Simulation summary

formula & case & theory & remark & result \\
\hline
the reaction Al(CH3)3* → Al(CH3)2* + CH3* on Al/Ni-terminated NiAl(110) precovered with 0.6 iPr-amd per nm² & 1.64 nm² cell, iPr-amd: N,N'-diisopropylacetamidinate & harmonic transition-state theory on optB88-vdW//rev-vdW-DF2 & the same calculation in rev-vdW-DF2 missed its lab check on clean surfaces' barriers; may be too fast, as any rise to the separated fragments isn't counted & base-10 logarithm of the forward reaction rate constant in s⁻¹ at 200 °C 10.7; base-10 logarithm of the forward reaction rate constant in s⁻¹ at 300 °C 11.1; base-10 logarithm of the forward reaction rate constant in s⁻¹ at 400 °C 11.3; log10 of the reactive sticking coefficient at 300 °C, neglecting site blocking by the layer 0.0 \\
dissociation step *Rh(CH$_2$CHCH$_2$)(CH$_2$CHCH) → *Rh(CH$_2$CHCH$_2$) + *CH$_2$CHCH on the (111) facet of Rh & - & harmonic transition-state theory on RPBE//rev-vdW-DF2 & the saddle has no imaginary mode on a rigid slab & base-10 logarithm of the forward reaction rate constant in s⁻¹ at 200 °C 11.3; base-10 logarithm of the forward reaction rate constant in s⁻¹ at 300 °C 11.6; base-10 logarithm of the forward reaction rate constant in s⁻¹ at 400 °C 11.9; log10 of the reverse rate constant in s⁻¹ at 300 °C, per site at unit coverages 11.6 \\
reaction Ru(chd)(CO)* → Ru(chd)* + CO* on Ru(10-11) & chd: 1,3-cyclohexadiene & harmonic transition-state theory on optB88-vdW//rev-vdW-DF2 & the same calculation in rev-vdW-DF2 missed its lab check on barriers; the barrier may be far too high, as the path may not begin at the reactant's lowest pose & base-10 logarithm of the forward reaction rate constant in s⁻¹ at 200 °C 6.9; base-10 logarithm of the forward reaction rate constant in s⁻¹ at 300 °C 8.2; base-10 logarithm of the forward reaction rate constant in s⁻¹ at 400 °C 9.1; log10 of the reverse rate constant in s⁻¹ at 300 °C, per site at unit coverages 8.2 \\
reaction Al(CH3CH(CH3)O)(C2H5)2* → Al(CH3CH(CH3)O)(C2H5)* + C2H5* on Al-terminated γ-TiAl(110) & - & harmonic transition-state theory on r2SCAN+rVV10//rev-vdW-DF2 & the same calculation in rev-vdW-DF2 missed its lab check on barriers; the slab's lower magnetic state isn't used & base-10 logarithm of the forward reaction rate constant in s⁻¹ at 200 °C 12.0; base-10 logarithm of the forward reaction rate constant in s⁻¹ at 300 °C 12.2; base-10 logarithm of the forward reaction rate constant in s⁻¹ at 400 °C 12.2; log10 of the reverse rate constant in s⁻¹ at 300 °C, per site at unit coverages 11.4; log10 of the reaction probability per incident gas molecule at 300 °C 0.0 \\